DFT results

Crystal, Space group, experimental value, Method, Remark, ΔEf [eV atom⁻¹]
tetragonal Ga3B4P7, I-4m2, -, AM05, doubtful: it includes the strain energy of another functional's geometry, -0.2
rhombohedral Ge3Si6C, R3m, -, rev-vdW-DF2, doubtful: it includes the strain energy of another functional's geometry, 0.2
rhombohedral AuNO3, R-3c, -, PBEsol, -, 0.0
Au3VS3Se, R3m, -, HSE06, -, -0.3
B2 ScCo, -, -, PET-OMat-S (machine-learned potential), -, -0.4
orthorhombic Mn2SnTe4, Cmmm, -, r2SCAN, not the ground state, -0.4
tetragonal ZrW3Ge2, I4mm, -, r2SCAN, -, 0.0
orthorhombic CaHg2, Imma, "CaHg2 (phase not stated): formation enthalpy = -169 kJ/mol (298 K, Knudsen effusion mass spectrometry)", LDA, doubtful: it includes the strain energy of another functional's geometry, -0.6
Ag2TiF6, P-31m, -, AM05, -, -2.4
monoclinic Na2TiCrSe4, P2/m, -, TM, -, -1.0
monoclinic CdPbAsSb, Cc, -, SevenNet-0 (machine-learned potential), -, 0.0
ScTiW4, F-43m, -, SevenNet-0 (machine-learned potential), -, -0.1
VFe2Ga, Fm-3m, -, r2SCAN, -, -0.1
monoclinic Li3AgSn2O6, P21, -, LDA, doubtful: it includes the strain energy of another functional's geometry, -1.7
orthorhombic Au2Si, Cmc21, -, TM, -, 0.1
cubic W3Cr, Pm-3n, -, LDA, -, 0.1
trigonal Pb3Sn3S2Se4, P-3m1, -, PBEsol, -, -0.5
ZrGeO4, I41/a, -, r2SCAN, -, -2.8
tetragonal CaPtZnAl2, I4mm, -, r2SCAN, -, -0.7
Zr3W3Ge2Si, P-62m, -, MACE-MPA-0 (machine-learned potential), -, -0.5
cubic HfAg2In, Fm-3m, -, r2SCAN, -, 0.0
NaScTe2, P-3m1, -, LDA, doubtful: it includes the strain energy of another functional's geometry, -1.2
tetragonal LaSc2Si3, P4/mmm, -, r²SCAN+SOC, doubtful: it includes the strain energy of another functional's geometry, -0.5
hexagonal KGaSi, P63/mmc, -, LDA, doubtful: it includes the strain energy of another functional's geometry, -0.1
rhombohedral LaRuAs2, R-3m, -, r2SCAN, -, -0.9
Nb2MoRu, Fm-3m, -, AM05, -, -0.2
orthorhombic cobalt monoboride, Cmcm, -, MACE-MPA-0 (machine-learned potential), -, -0.3
monoclinic ZnSbO2I, P21/m, -, PBEsol, -, -1.2
rhombohedral CaLa2ZrO6, R3, -, HSE06, -, -3.5
tetragonal LaRhSiN, P4/nmm, -, PBEsol, -, -1.3
trigonal CGe6Si, P3m1, -, PBEsol, -, 0.3
monoclinic In4AlAs3Sb2, Cm, -, optPBE-vdW, doubtful: it includes the strain energy of another functional's geometry, -0.2